low-density a-InGaZnO4 model with ρ = 5.53 g·cm⁻³, O atom (bonded to 2 In and 1 Ga at 1.83 to 2.18 Å), quenched structure 7, no defects; r²SCAN with semicore states (remark: such values missed their lab check; a learned potential made the glass); quadrupole coupling C_Q of ¹⁷O: 4.44 MHz